Relaxed structures from a DFT study of MoO2Br2 adsorbed on Si-terminated tetragonal MoSi2(112) precovered with 4.0 N(CH3)2 per nm²

They can include metastable forms and reference structures, such as a clean host or a free molecule. Learned potentials proposed many of the starting structures, and made any amorphous part.

A slab (Br2C10H30Mo25N5O2Si60, net moment 1.4 μB), relaxed in rev-vdW-DF2 with the first 48 atoms held:
134
Lattice="12.8556 0 0 -3.222 9.6417 0 0 0 27.5" pbc="T T F"
Si 3.178 3.18 6
Si 9.606 3.18 6
Si -0.039 6.394 6
Si 6.389 6.394 6
Si 3.172 9.608 6
Si 9.6 9.608 6
Si 5.609 2.397 6.673
Si 12.036 2.397 6.673
Si 2.392 5.611 6.673
Si 8.82 5.611 6.673
Si -0.825 8.825 6.673
Si 5.603 8.825 6.673
Mo 1.581 1.583 7.321
Mo 8.009 1.583 7.321
Mo 4.793 4.797 7.321
Mo 11.22 4.797 7.321
Mo 1.576 8.011 7.321
Mo 8.004 8.011 7.321
Si 3.982 0.769 7.968
Si 10.41 0.769 7.968
Si 0.765 3.983 7.968
Si 7.193 3.983 7.968
Si 3.977 7.197 7.968
Si 10.404 7.197 7.968
Si 3.196 3.199 8.641
Si 9.624 3.199 8.641
Si -0.02 6.413 8.641
Si 6.407 6.413 8.641
Si 3.191 9.627 8.641
Si 9.619 9.627 8.641
Mo 5.597 2.385 9.289
Mo 12.024 2.385 9.289
Mo 2.38 5.599 9.289
Mo 8.808 5.599 9.289
Mo -0.836 8.813 9.289
Mo 5.591 8.813 9.289
Si 1.57 1.571 9.937
Si 7.997 1.571 9.937
Si 4.781 4.785 9.937
Si 11.209 4.785 9.937
Si 1.564 7.999 9.937
Si 7.992 7.999 9.937
Si 4 0.787 10.609
Si 10.428 0.787 10.609
Si 0.784 4.001 10.609
Si 7.212 4.001 10.609
Si 3.995 7.215 10.609
Si 10.423 7.215 10.609
Mo 9.631 3.185 11.249
Mo -0.02 6.414 11.25
Mo 3.185 3.188 11.262
Mo 6.393 6.412 11.281
Mo 3.173 9.618 11.263
Mo 9.624 9.639 11.276
Si 2.406 5.603 11.847
Si 5.619 2.414 11.875
Si 12.032 2.362 11.851
Si 8.818 5.626 11.865
Si -0.831 8.833 11.949
Si 5.591 8.825 11.972
Si 1.619 1.637 12.57
Si 7.964 7.984 12.65
Si 8.007 1.555 12.748
Si 11.218 4.795 12.69
Si 1.562 8.043 12.731
Si 4.797 4.808 12.8
Mo 0.791 4 13.118
Mo 7.222 4.012 13.125
Mo 3.971 7.22 13.148
Mo 10.433 7.2 13.103
Mo 4.007 0.824 13.195
Mo 10.475 0.802 13.202
Si 9.55 3.217 13.778
Si -0.116 6.386 13.839
Si 3.185 9.627 13.845
Si 3.18 3.222 13.859
Si 6.483 6.384 13.877
Si 9.489 9.415 13.856
Si 11.892 2.632 14.347
Si 2.252 5.781 14.363
Si 5.754 2.442 14.505
Si 9.011 5.609 14.535
Si -0.713 8.978 14.673
Si 5.241 8.267 15.038
O 0.986 0.194 15.122
N 9.692 0 15.33
Mo 1.476 2.203 15.442
H 8.219 1.52 15.658
H 8.081 8.281 15.708
O -0.498 2.426 15.902
C 9.125 1.124 16.13
H 11.226 4.802 16.118
H 1.798 8.863 16.063
H 9.887 1.91 16.215
N 5.83 2.511 16.235
C 7.563 9.112 16.205
H 7.484 3.818 16.26
N 9.233 5.528 16.272
H 5.226 5.696 16.259
N -0.25 8.452 16.259
H 11.495 0.281 16.424
H 4.121 1.335 16.58
Br 1.846 4.675 16.565
N 4.787 7.734 16.636
H -2.17 7.682 16.654
C 10.374 4.804 16.814
C 1.098 8.377 16.759
H 7.446 6.45 16.856
H 1.418 7.328 16.903
C 6.794 3.321 16.953
C 4.833 1.961 17.129
H 10.124 3.753 17.056
C 4.909 6.357 17.082
H 8.894 0.796 17.154
C -1.217 7.865 17.17
H 7.141 8.747 17.158
C 8.381 6.093 17.296
H 3.81 9.507 17.27
H 3.946 5.981 17.461
H -0.832 6.902 17.548
H 4.268 2.769 17.626
H 6.278 4.086 17.558
H 7.383 2.699 17.657
H 10.715 5.278 17.748
C 4.212 8.571 17.68
H 1.17 8.884 17.739
H 8.872 6.943 17.811
H 5.301 1.347 17.922
Br 1.595 1.66 17.937
H 5.643 6.272 17.906
H -1.403 8.535 18.029
H 8.136 5.341 18.069
H 3.38 8.032 18.165
H 4.945 8.817 18.475

A slab (Br2C10H30Mo25N5O2Si60), relaxed in rev-vdW-DF2 with the first 48 atoms held:
134
Lattice="12.8556 0 0 -3.222 9.6417 0 0 0 27.5" pbc="T T F"
Si 3.178 3.18 6
Si 9.606 3.18 6
Si -0.039 6.394 6
Si 6.389 6.394 6
Si 3.172 9.608 6
Si 9.6 9.608 6
Si 5.609 2.397 6.673
Si 12.036 2.397 6.673
Si 2.392 5.611 6.673
Si 8.82 5.611 6.673
Si -0.825 8.825 6.673
Si 5.603 8.825 6.673
Mo 1.581 1.583 7.321
Mo 8.009 1.583 7.321
Mo 4.793 4.797 7.321
Mo 11.22 4.797 7.321
Mo 1.576 8.011 7.321
Mo 8.004 8.011 7.321
Si 3.982 0.769 7.968
Si 10.41 0.769 7.968
Si 0.765 3.983 7.968
Si 7.193 3.983 7.968
Si 3.977 7.197 7.968
Si 10.404 7.197 7.968
Si 3.196 3.199 8.641
Si 9.624 3.199 8.641
Si -0.02 6.413 8.641
Si 6.407 6.413 8.641
Si 3.191 9.627 8.641
Si 9.619 9.627 8.641
Mo 5.597 2.385 9.289
Mo 12.024 2.385 9.289
Mo 2.38 5.599 9.289
Mo 8.808 5.599 9.289
Mo -0.836 8.813 9.289
Mo 5.591 8.813 9.289
Si 1.57 1.571 9.937
Si 7.997 1.571 9.937
Si 4.781 4.785 9.937
Si 11.209 4.785 9.937
Si 1.564 7.999 9.937
Si 7.992 7.999 9.937
Si 4 0.787 10.609
Si 10.428 0.787 10.609
Si 0.784 4.001 10.609
Si 7.212 4.001 10.609
Si 3.995 7.215 10.609
Si 10.423 7.215 10.609
Mo 3.191 3.18 11.214
Mo -0.027 6.4 11.25
Mo 6.399 6.404 11.233
Mo 9.617 3.189 11.274
Mo 3.179 9.613 11.27
Mo 9.615 9.633 11.295
Si 2.391 5.562 11.834
Si 5.628 8.84 11.81
Si 12.035 2.383 11.899
Si 8.788 5.642 11.87
Si -0.817 8.818 11.897
Si 5.548 2.371 11.975
Si 4.861 4.816 12.502
Si 1.652 1.626 12.642
Si 7.995 1.593 12.679
Si 11.255 4.773 12.684
Si 8.078 8.082 12.738
Si 1.546 7.979 12.751
Mo 3.999 7.176 13.139
Mo 10.432 7.219 13.146
Mo 10.429 0.809 13.227
Mo 0.797 3.992 13.189
Mo 7.204 4.004 13.198
Mo 3.996 0.77 13.283
Si 6.46 6.626 13.736
Si 9.63 3.14 13.82
Si -0.056 6.317 13.812
Si 3.197 9.556 13.794
Si 0.101 0.005 13.888
Si 2.611 5.41 14.231
Si 5.463 8.915 14.262
Si 9.143 5.449 14.373
Si -0.535 2.315 14.597
Si -0.59 8.594 14.575
Si 2.734 2.654 14.758
O 6.238 3.197 14.95
O 3.644 4.214 14.941
Si 5.416 1.727 15.073
Mo 5.542 5.064 15.199
N 9.668 0.058 15.503
H 7.774 8.055 15.65
H 8.219 1.573 15.839
H -1.321 4.635 15.872
N -0.842 2.625 16.304
H 1.322 7.401 16.297
N -0.651 8.185 16.297
C 7.345 8.834 16.289
C 9.07 1.106 16.35
N 2.372 2.515 16.472
H 1.471 4.434 16.536
H -2.704 8.585 16.526
H 2.508 8.947 16.456
H 9.823 1.873 16.569
Br 7.933 5.359 16.599
N 5.75 1.388 16.734
C 11.486 3.918 16.707
H 8.154 9.429 16.71
H 0.069 6.266 16.845
H 3.101 0.577 16.887
C 0.382 7.329 16.86
H 10.432 3.856 17.044
H -2.239 6.928 16.964
C -1.909 7.989 16.991
Br 4.695 6.484 17.127
H 6.785 8.35 17.106
H 0.017 0.905 17.155
C 2.048 3.751 17.179
C 5.829 0.043 17.262
H 8.721 0.658 17.296
C 2.775 1.481 17.408
C -0.577 1.777 17.447
H 5.706 3.389 17.455
H -0.78 4.33 17.547
H 2.954 4.284 17.519
C 6.081 2.395 17.733
H 3.586 9.509 17.744
H 7.172 2.478 17.894
H 0.586 7.596 17.915
H 11.354 1.437 17.953
H 1.824 9.496 18.018
H 1.936 1.202 18.071
H 3.587 1.841 18.064
H 1.44 3.532 18.07
H -1.817 8.288 18.053
H -0.001 2.331 18.207
H 5.616 2.127 18.698

A slab (Br2C10H30Mo25N5O2Si60), relaxed in rev-vdW-DF2 with the first 48 atoms held:
134
Lattice="12.8556 0 0 -3.222 9.6417 0 0 0 27.5" pbc="T T F"
Si 3.178 3.18 6
Si 9.606 3.18 6
Si -0.039 6.394 6
Si 6.389 6.394 6
Si 3.172 9.608 6
Si 9.6 9.608 6
Si 5.609 2.397 6.673
Si 12.036 2.397 6.673
Si 2.392 5.611 6.673
Si 8.82 5.611 6.673
Si -0.825 8.825 6.673
Si 5.603 8.825 6.673
Mo 1.581 1.583 7.321
Mo 8.009 1.583 7.321
Mo 4.793 4.797 7.321
Mo 11.22 4.797 7.321
Mo 1.576 8.011 7.321
Mo 8.004 8.011 7.321
Si 3.982 0.769 7.968
Si 10.41 0.769 7.968
Si 0.765 3.983 7.968
Si 7.193 3.983 7.968
Si 3.977 7.197 7.968
Si 10.404 7.197 7.968
Si 3.196 3.199 8.641
Si 9.624 3.199 8.641
Si -0.02 6.413 8.641
Si 6.407 6.413 8.641
Si 3.191 9.627 8.641
Si 9.619 9.627 8.641
Mo 5.597 2.385 9.289
Mo 12.024 2.385 9.289
Mo 2.38 5.599 9.289
Mo 8.808 5.599 9.289
Mo -0.836 8.813 9.289
Mo 5.591 8.813 9.289
Si 1.57 1.571 9.937
Si 7.997 1.571 9.937
Si 4.781 4.785 9.937
Si 11.209 4.785 9.937
Si 1.564 7.999 9.937
Si 7.992 7.999 9.937
Si 4 0.787 10.609
Si 10.428 0.787 10.609
Si 0.784 4.001 10.609
Si 7.212 4.001 10.609
Si 3.995 7.215 10.609
Si 10.423 7.215 10.609
Mo -0.027 6.425 11.231
Mo 6.386 6.407 11.248
Mo 3.184 3.183 11.255
Mo 9.63 3.188 11.262
Mo 3.176 9.624 11.274
Mo 9.633 9.619 11.293
Si 12.044 2.39 11.837
Si 2.412 5.618 11.836
Si 5.582 2.4 11.902
Si 5.616 8.818 11.871
Si 8.822 5.617 11.973
Si -0.851 8.796 12.016
Si 1.582 1.619 12.625
Si 1.573 8.058 12.648
Si 8.021 1.563 12.721
Si -1.604 4.8 12.659
Si 4.808 4.824 12.748
Si 7.982 7.96 12.726
Mo 10.445 0.782 13.146
Mo 0.805 4.016 13.097
Mo 7.209 4 13.122
Mo 3.981 0.799 13.232
Mo 10.42 7.174 13.199
Mo 3.997 7.251 13.164
Si 9.647 3.164 13.79
Si 3.209 3.254 13.821
Si -0.08 6.415 13.783
Si 6.41 6.384 13.835
Si 3.163 9.59 13.853
Si 9.514 9.576 13.86
Si 2.28 5.762 14.332
Si 11.966 2.495 14.384
Si 5.964 2.293 14.508
Si 5.751 8.825 14.534
Si 8.485 4.874 15.084
Si -0.457 9.402 15.146
O -2.187 9.639 15.213
Mo 1.583 2.132 15.31
N 9.659 6.292 15.302
H -1.604 4.892 15.632
H 8.058 7.658 15.669
O -0.384 2.316 15.929
H 8.757 2.234 16.028
H 1.888 8.169 15.978
H 5.502 4.527 16.127
C 10.809 5.773 16.112
C 8.998 7.341 16.137
N 5.816 2.443 16.222
H -1.287 6.557 16.186
H 9.653 8.206 16.245
H 4.239 7.204 16.292
N 5.72 8.706 16.271
Br 1.784 4.675 16.462
H 10.489 0.476 16.568
N -0.102 8.537 16.602
H 6.305 0.464 16.706
N 8.357 4.209 16.697
C 5.268 3.671 16.779
C 8.856 2.862 16.929
H 4.176 3.604 16.892
C 1.239 8.046 16.858
C 4.908 7.736 16.986
C 5.756 1.317 17.13
H 10.485 5.488 17.125
H 1.202 6.979 17.124
H 8.793 6.964 17.146
C 6.628 9.434 17.145
H 9.923 2.857 17.231
H 4.718 1.021 17.353
H 5.541 6.983 17.496
H 8.266 2.378 17.724
H 1.696 8.577 17.712
H 7.283 8.737 17.701
H -1.934 8.77 17.653
Br 2.13 1.879 17.804
H 5.691 3.858 17.779
H 7.368 5.733 17.791
H 4.293 8.23 17.762
C -0.925 8.373 17.796
H 9.287 0.373 17.897
C 8.046 4.884 17.946
H 6.24 1.583 18.09
H -0.983 7.307 18.078
H 8.947 5.244 18.486
H 7.539 4.179 18.626
H -0.472 8.922 18.638

A slab (Br2C10H30Mo25N5O2Si60, net moment 1.4 μB), relaxed in rev-vdW-DF2 with the first 48 atoms held:
134
Lattice="12.8556 0 0 -3.222 9.6417 0 0 0 27.5" pbc="T T F"
Si 3.178 3.18 6
Si 9.606 3.18 6
Si -0.039 6.394 6
Si 6.389 6.394 6
Si 3.172 9.608 6
Si 9.6 9.608 6
Si 5.609 2.397 6.673
Si 12.036 2.397 6.673
Si 2.392 5.611 6.673
Si 8.82 5.611 6.673
Si -0.825 8.825 6.673
Si 5.603 8.825 6.673
Mo 1.581 1.583 7.321
Mo 8.009 1.583 7.321
Mo 4.793 4.797 7.321
Mo 11.22 4.797 7.321
Mo 1.576 8.011 7.321
Mo 8.004 8.011 7.321
Si 3.982 0.769 7.968
Si 10.41 0.769 7.968
Si 0.765 3.983 7.968
Si 7.193 3.983 7.968
Si 3.977 7.197 7.968
Si 10.404 7.197 7.968
Si 3.196 3.199 8.641
Si 9.624 3.199 8.641
Si -0.02 6.413 8.641
Si 6.407 6.413 8.641
Si 3.191 9.627 8.641
Si 9.619 9.627 8.641
Mo 5.597 2.385 9.289
Mo 12.024 2.385 9.289
Mo 2.38 5.599 9.289
Mo 8.808 5.599 9.289
Mo -0.836 8.813 9.289
Mo 5.591 8.813 9.289
Si 1.57 1.571 9.937
Si 7.997 1.571 9.937
Si 4.781 4.785 9.937
Si 11.209 4.785 9.937
Si 1.564 7.999 9.937
Si 7.992 7.999 9.937
Si 4 0.787 10.609
Si 10.428 0.787 10.609
Si 0.784 4.001 10.609
Si 7.212 4.001 10.609
Si 3.995 7.215 10.609
Si 10.423 7.215 10.609
Mo 9.63 3.186 11.248
Mo 3.184 3.188 11.261
Mo -0.02 6.414 11.25
Mo 6.392 6.412 11.28
Mo 3.174 9.618 11.265
Mo 9.623 9.64 11.276
Si 2.404 5.604 11.847
Si 5.619 2.414 11.874
Si 12.031 2.362 11.85
Si 8.817 5.627 11.865
Si -0.831 8.833 11.949
Si 5.591 8.826 11.971
Si 1.618 1.637 12.571
Si 8.008 1.559 12.745
Si 11.217 4.797 12.691
Si 1.564 8.044 12.732
Si 7.96 7.984 12.654
Si 4.795 4.807 12.799
Mo 0.791 4.001 13.117
Mo 7.219 4.014 13.125
Mo 3.974 7.219 13.149
Mo 10.433 7.201 13.103
Mo 4.007 0.824 13.196
Mo 10.473 0.804 13.201
Si 9.546 3.224 13.777
Si -0.115 6.385 13.839
Si 3.185 9.635 13.848
Si 3.176 3.222 13.859
Si 6.469 6.392 13.879
Si 9.486 9.416 13.856
Si 11.888 2.637 14.345
Si 2.257 5.776 14.363
Si 5.738 2.456 14.504
Si 8.983 5.633 14.534
Si -0.717 8.977 14.671
Si 5.197 8.314 15.041
O 0.981 0.191 15.124
N 9.679 0.023 15.327
Mo 1.47 2.2 15.444
H 8.233 1.571 15.657
H 8.049 8.281 15.703
O -0.503 2.434 15.901
C 9.134 1.159 16.127
H 11.189 4.807 16.117
H 1.796 8.876 16.064
H 9.911 1.93 16.209
N 5.81 2.527 16.234
C 7.542 9.118 16.201
H 7.456 3.844 16.256
N 9.201 5.548 16.271
H 5.152 5.749 16.282
N -0.25 8.45 16.256
H 11.486 0.276 16.421
H 4.108 1.342 16.578
Br 1.852 4.67 16.567
N 4.743 7.795 16.644
H -2.168 7.672 16.652
C 10.339 4.821 16.816
C 1.098 8.384 16.758
H 7.405 6.454 16.856
H 1.426 7.337 16.901
C 6.763 3.352 16.95
C 4.813 1.976 17.127
H 10.081 3.774 17.067
C 4.856 6.421 17.103
H 8.901 0.837 17.152
C -1.213 7.856 17.166
H 7.115 8.759 17.154
C 8.345 6.108 17.295
H 3.801 9.587 17.278
H 6.237 4.122 17.54
H 3.894 6.062 17.501
H -0.824 6.893 17.54
H 4.241 2.782 17.618
H 7.35 2.742 17.666
H 10.686 5.3 17.745
C 4.194 8.649 17.689
H 1.163 8.889 17.739
H 8.828 6.966 17.805
H 5.282 1.369 17.925
Br 1.58 1.649 17.937
H 5.601 6.336 17.917
H -1.399 8.522 18.029
H 8.11 5.357 18.071
H 3.361 8.126 18.189
H 4.941 8.888 18.474

A slab (Br2C10H30Mo25N5O2Si60), relaxed in rev-vdW-DF2 with the first 48 atoms held:
134
Lattice="12.8556 0 0 -3.222 9.6417 0 0 0 27.5" pbc="T T F"
Si 3.178 3.18 6
Si 9.606 3.18 6
Si -0.039 6.394 6
Si 6.389 6.394 6
Si 3.172 9.608 6
Si 9.6 9.608 6
Si 5.609 2.397 6.673
Si 12.036 2.397 6.673
Si 2.392 5.611 6.673
Si 8.82 5.611 6.673
Si -0.825 8.825 6.673
Si 5.603 8.825 6.673
Mo 1.581 1.583 7.321
Mo 8.009 1.583 7.321
Mo 4.793 4.797 7.321
Mo 11.22 4.797 7.321
Mo 1.576 8.011 7.321
Mo 8.004 8.011 7.321
Si 3.982 0.769 7.968
Si 10.41 0.769 7.968
Si 0.765 3.983 7.968
Si 7.193 3.983 7.968
Si 3.977 7.197 7.968
Si 10.404 7.197 7.968
Si 3.196 3.199 8.641
Si 9.624 3.199 8.641
Si -0.02 6.413 8.641
Si 6.407 6.413 8.641
Si 3.191 9.627 8.641
Si 9.619 9.627 8.641
Mo 5.597 2.385 9.289
Mo 12.024 2.385 9.289
Mo 2.38 5.599 9.289
Mo 8.808 5.599 9.289
Mo -0.836 8.813 9.289
Mo 5.591 8.813 9.289
Si 1.57 1.571 9.937
Si 7.997 1.571 9.937
Si 4.781 4.785 9.937
Si 11.209 4.785 9.937
Si 1.564 7.999 9.937
Si 7.992 7.999 9.937
Si 4 0.787 10.609
Si 10.428 0.787 10.609
Si 0.784 4.001 10.609
Si 7.212 4.001 10.609
Si 3.995 7.215 10.609
Si 10.423 7.215 10.609
Mo 9.631 3.186 11.25
Mo 12.844 0.006 11.27
Mo 3.183 3.204 11.276
Mo -0.017 6.395 11.255
Mo 6.381 6.413 11.287
Mo 3.178 9.614 11.272
Si 5.614 2.415 11.888
Si 12.024 2.364 11.861
Si 2.424 5.598 11.878
Si 8.821 5.613 11.872
Si -0.84 8.824 11.945
Si 5.584 8.828 11.987
Si 1.655 1.622 12.536
Si 7.951 7.998 12.624
Si 8.021 1.56 12.708
Si 11.207 4.791 12.675
Si 1.559 8.048 12.665
Si 4.819 4.834 12.778
Mo 0.816 3.961 13.149
Mo 7.216 4.013 13.121
Mo 10.417 7.214 13.103
Mo 3.994 0.791 13.175
Mo 10.467 0.804 13.186
Mo 3.992 7.245 13.222
Si 3.328 3.185 13.842
Si 9.518 3.251 13.789
Si -0.199 6.379 13.846
Si 9.472 9.434 13.836
Si 3.17 9.595 13.849
Si 6.468 6.398 13.875
Si 11.78 2.693 14.376
Si 2.058 5.993 14.365
Si 5.982 2.23 14.515
Si 8.829 5.798 14.556
Si -0.822 8.997 14.655
O 0.971 0.419 15.008
Si 5.271 8.289 15.167
Mo 1.414 2.44 15.29
N 9.727 0.015 15.372
H 8.378 1.673 15.559
H 8.133 8.3 15.678
O -0.505 2.498 15.919
C 9.191 1.195 16.115
H 5.846 4.441 16.133
H 11.059 5.128 16.091
H 4.127 5.981 16.105
N 5.982 2.352 16.242
H 1.549 8.509 16.179
C 7.665 9.157 16.183
H 11.616 0.329 16.301
H 10.012 1.909 16.268
N 9.011 5.647 16.286
N -0.543 8.407 16.263
Br 1.553 4.858 16.505
H -2.539 7.808 16.583
H 6.332 0.332 16.732
C 5.652 3.629 16.849
C 10.218 5.011 16.794
N 4.984 7.775 16.818
H 7.097 6.284 16.901
C 0.745 8.333 16.91
H 10.068 3.929 16.974
C 4.215 6.559 17.03
H 8.805 0.933 17.105
C 6.087 1.286 17.218
H 4.592 3.663 17.156
C -1.663 8.152 17.155
H 7.36 8.828 17.184
C 8.052 5.949 17.328
H 3.204 6.795 17.399
H 0.89 7.336 17.363
Br 2.507 1.914 17.523
H 6.276 3.793 17.744
H -1.941 9.052 17.735
H 0.833 9.085 17.715
H 5.151 1.166 17.784
H 10.52 5.466 17.751
H 4.706 5.93 17.794
H 6.889 1.523 17.943
H -1.384 7.358 17.867
H 7.863 5.067 17.967
H 8.436 6.753 17.988
C 5.206 8.35 18.144
H 5.785 9.27 18.149
H 4.236 8.553 18.635
H 5.742 7.617 18.776

A slab (Br2C10H30Mo25N5O2Si60, net moment 0.3 μB), relaxed in rev-vdW-DF2 with the first 48 atoms held:
134
Lattice="12.8556 0 0 -3.222 9.6417 0 0 0 27.5" pbc="T T F"
Si 3.178 3.18 6
Si 9.606 3.18 6
Si -0.039 6.394 6
Si 6.389 6.394 6
Si 3.172 9.608 6
Si 9.6 9.608 6
Si 5.609 2.397 6.673
Si 12.036 2.397 6.673
Si 2.392 5.611 6.673
Si 8.82 5.611 6.673
Si -0.825 8.825 6.673
Si 5.603 8.825 6.673
Mo 1.581 1.583 7.321
Mo 8.009 1.583 7.321
Mo 4.793 4.797 7.321
Mo 11.22 4.797 7.321
Mo 1.576 8.011 7.321
Mo 8.004 8.011 7.321
Si 3.982 0.769 7.968
Si 10.41 0.769 7.968
Si 0.765 3.983 7.968
Si 7.193 3.983 7.968
Si 3.977 7.197 7.968
Si 10.404 7.197 7.968
Si 3.196 3.199 8.641
Si 9.624 3.199 8.641
Si -0.02 6.413 8.641
Si 6.407 6.413 8.641
Si 3.191 9.627 8.641
Si 9.619 9.627 8.641
Mo 5.597 2.385 9.289
Mo 12.024 2.385 9.289
Mo 2.38 5.599 9.289
Mo 8.808 5.599 9.289
Mo -0.836 8.813 9.289
Mo 5.591 8.813 9.289
Si 1.57 1.571 9.937
Si 7.997 1.571 9.937
Si 4.781 4.785 9.937
Si 11.209 4.785 9.937
Si 1.564 7.999 9.937
Si 7.992 7.999 9.937
Si 4 0.787 10.609
Si 10.428 0.787 10.609
Si 0.784 4.001 10.609
Si 7.212 4.001 10.609
Si 3.995 7.215 10.609
Si 10.423 7.215 10.609
Mo 9.624 3.193 11.248
Mo 6.401 6.413 11.237
Mo 3.191 9.624 11.248
Mo 3.198 3.197 11.25
Mo -0.019 6.413 11.257
Mo 9.616 9.628 11.263
Si 5.617 8.832 11.841
Si 5.62 2.393 11.867
Si 12.035 2.411 11.872
Si 2.389 5.618 11.863
Si 8.835 5.617 11.866
Si -0.822 8.832 11.879
Si 4.786 4.79 12.731
Si 1.576 8.003 12.748
Si 1.588 1.574 12.763
Si 7.987 1.588 12.754
Si 11.209 4.782 12.8
Si 8.004 8.006 12.754
Mo 4.019 0.795 13.136
Mo 0.807 4.013 13.144
Mo 7.222 4.027 13.121
Mo 4.006 7.22 13.144
Mo 10.421 7.215 13.136
Mo 10.441 0.805 13.154
Si 3.184 3.143 13.829
Si 9.572 3.17 13.837
Si -0.043 6.367 13.835
Si 6.362 6.384 13.807
Si 9.628 9.588 13.848
Si 3.13 9.6 13.851
Si 5.608 8.897 14.294
Si -0.68 2.399 14.49
Si 5.633 2.557 14.47
Si 2.547 5.562 14.488
Si 8.77 5.756 14.497
Si -0.646 8.742 14.511
N 5.793 2.363 16.195
N 11.952 2.446 16.22
H 7.843 2.884 16.215
N 2.675 5.478 16.215
N 8.579 5.915 16.215
H -0.65 4.543 16.295
H 3.814 7.249 16.338
N -0.664 8.763 16.262
H 11.468 0.399 16.446
H 1.447 0.92 16.367
H 1.62 3.659 16.424
H 6.699 4.951 16.356
H 10.344 7.047 16.379
H 3.833 1.672 16.488
H 0.577 7.067 16.483
H 7.495 1.209 16.725
C 7.13 2.256 16.768
H 5.098 0.494 16.932
C 11.266 1.37 16.922
H 10.168 1.52 16.926
C 4.828 1.571 16.937
C -1.151 3.738 16.852
H 10.618 3.964 16.877
C 1.806 0.107 17.017
C 2.189 4.378 17.03
C 7.376 5.572 16.959
C 3.476 6.422 16.977
C 9.494 6.726 16.997
C 0.036 7.803 17.096
H 6.837 6.491 17.26
H 4.37 5.927 17.404
H 8.98 7.629 17.383
H 3.037 3.848 17.506
H -2.3 9.294 17.506
O 5.575 8.817 17.555
H 0.777 8.31 17.744
H 2.427 0.554 17.814
H 7.124 2.573 17.825
H 1.532 4.75 17.839
H 2.89 6.842 17.815
H -0.664 7.256 17.76
H -0.78 3.737 17.892
H 7.633 5.014 17.879
H 9.874 6.163 17.871
H 11.604 1.33 17.972
H 4.787 1.906 17.989
Mo 5.463 9.178 19.225
O 9.236 1.115 19.529
Br 3.164 8.973 19.989
Br 6.79 7.571 20.462

A slab (Br2C10H30Mo25N5O2Si60), relaxed in rev-vdW-DF2 with the first 48 atoms held:
134
Lattice="12.8556 0 0 -3.222 9.6417 0 0 0 27.5" pbc="T T F"
Si 3.178 3.18 6
Si 9.606 3.18 6
Si -0.039 6.394 6
Si 6.389 6.394 6
Si 3.172 9.608 6
Si 9.6 9.608 6
Si 5.609 2.397 6.673
Si 12.036 2.397 6.673
Si 2.392 5.611 6.673
Si 8.82 5.611 6.673
Si -0.825 8.825 6.673
Si 5.603 8.825 6.673
Mo 1.581 1.583 7.321
Mo 8.009 1.583 7.321
Mo 4.793 4.797 7.321
Mo 11.22 4.797 7.321
Mo 1.576 8.011 7.321
Mo 8.004 8.011 7.321
Si 3.982 0.769 7.968
Si 10.41 0.769 7.968
Si 0.765 3.983 7.968
Si 7.193 3.983 7.968
Si 3.977 7.197 7.968
Si 10.404 7.197 7.968
Si 3.196 3.199 8.641
Si 9.624 3.199 8.641
Si -0.02 6.413 8.641
Si 6.407 6.413 8.641
Si 3.191 9.627 8.641
Si 9.619 9.627 8.641
Mo 5.597 2.385 9.289
Mo 12.024 2.385 9.289
Mo 2.38 5.599 9.289
Mo 8.808 5.599 9.289
Mo -0.836 8.813 9.289
Mo 5.591 8.813 9.289
Si 1.57 1.571 9.937
Si 7.997 1.571 9.937
Si 4.781 4.785 9.937
Si 11.209 4.785 9.937
Si 1.564 7.999 9.937
Si 7.992 7.999 9.937
Si 4 0.787 10.609
Si 10.428 0.787 10.609
Si 0.784 4.001 10.609
Si 7.212 4.001 10.609
Si 3.995 7.215 10.609
Si 10.423 7.215 10.609
Mo 9.604 3.191 11.211
Mo 3.18 3.214 11.255
Mo -0.034 6.386 11.275
Mo 6.41 6.409 11.262
Mo 3.191 9.626 11.262
Mo 9.627 9.62 11.259
Si 8.811 5.616 11.828
Si 5.615 2.4 11.863
Si 12.012 2.395 11.939
Si 2.382 5.644 11.881
Si -0.799 8.815 11.893
Si 5.625 8.818 11.895
Si 11.182 4.757 12.57
Si 1.575 1.612 12.672
Si 8.012 1.581 12.685
Si 4.781 4.793 12.73
Si 1.582 8.02 12.824
Si 8.001 8.006 12.783
Mo 4.024 0.828 13.133
Mo 10.467 0.785 13.139
Mo 7.211 4.005 13.131
Mo 4.004 7.227 13.12
Mo 0.746 4.036 13.236
Mo 10.446 7.18 13.165
Si 3.147 3.145 13.815
Si 6.32 6.403 13.846
Si -0.032 6.468 13.843
Si 3.158 9.616 13.84
Si 9.601 9.601 13.834
Si 9.462 3.161 13.943
Si 8.805 5.622 14.328
Si 5.638 2.513 14.522
Si 2.7 5.531 14.495
Si -0.922 9.163 14.508
Si 5.509 9.19 14.534
O -0.351 3.305 14.842
Mo 11.166 4.93 15.102
Si 11.436 1.984 15.196
O 10.095 3.079 15.572
H 1.413 8.865 16.002
N 2.875 5.513 16.212
H 3.493 7.511 16.216
H 7.596 8.408 16.243
N -0.689 8.878 16.202
N 5.598 2.575 16.258
H 7.167 3.965 16.274
N 5.608 9.109 16.273
H 1.165 1.564 16.417
H 2.484 3.469 16.519
H 6.928 0.262 16.628
H 3.927 1.325 16.563
H 0.71 7.326 16.575
C 0.628 8.425 16.634
Br 9.105 5.825 16.685
N 11.932 1.501 16.792
H -2.72 8.828 16.787
C 3.391 6.669 16.91
H 6.424 7.254 16.939
C 6.687 8.33 16.858
C 6.538 3.414 16.982
C 4.758 1.77 17.127
C 2.784 4.362 17.08
C 0.443 1.787 17.217
C -1.731 8.521 17.152
C 4.589 9.572 17.192
H 4.388 6.45 17.341
H -1.735 7.441 17.344
Br -0.535 5.15 17.387
H 0.549 2.845 17.504
H 3.771 4.186 17.538
H 5.334 0.963 17.612
H 9.97 1.531 17.562
H 7.201 2.815 17.633
H 6.007 4.144 17.623
H 2.721 6.958 17.741
H 0.803 8.724 17.683
H 8.162 0.794 17.787
C 11.002 1.647 17.906
H 4.337 2.385 17.939
H 2.052 4.528 17.887
H 6.932 8.698 17.866
H 4.281 8.79 17.907
H 0.697 1.17 18.092
H -1.535 9.025 18.115
H 11.095 2.643 18.38
H 11.209 0.881 18.676
